Simulation summary

Within DFT-PBEsol, Be<sub>3</sub>HgS<sub>2</sub>Se<sub>2</sub> (space group Pmm2) (biaxial ε<sub>∥</sub> = -1.6%, (001) plane) is found to have an energy relative to the unstrained cell of 3.354 meV/atom and a mean in-plane stress, positive in tension of -1.914 GPa. Within DFT-r2SCAN, Y3Co2Ga (space group P4/mmm) is found to have a bulk modulus of 72 GPa.